Simulation summary

With PET-OMat-S (machine-learned potential), we obtain for MnFe2 (space group Fmmm) a volume of 11 Å³/atom.

With WC, we obtain for CaO2 (space group C2/c, no. 15) a volume of 12 Å³/atom.

Calculations on Nb3Co2Cu (space group P4/mmm) with MACE-MPA-0 (machine-learned potential) yield a volume of 15 Å³/atom.

With SevenNet-l3i5 (machine-learned potential), we obtain for BaY2SeS2 (space group C2/m) a volume of 25 Å³/atom.